{"formula": "adsorbate-free Mo(110)", "case": "surface Mo atom (bonded to 10 Mo, and to Cl and W of the adsorbate; 0.1 Å above the adsorbate-free surface's top heavy atom) beside the adsorbed product of the step WCl5 → WCl4* + Cl*, coverage 0.89 × 10¹⁴ cm⁻²", "xc": "PBEsol ΔSCF on r2SCAN+rVV10 geometries", "remark": "its lab check passed, but had no case like this; the product may have lower forms", "Mo 3d5/2 XPS peak position on a Fermi-referenced binding-energy scale calibrated with one measured line [eV]": 227.84, "molybdenum 3d5/2 core-electron binding energy shift (ΔCEBE) from the same level in the substrate [eV]": -0.05}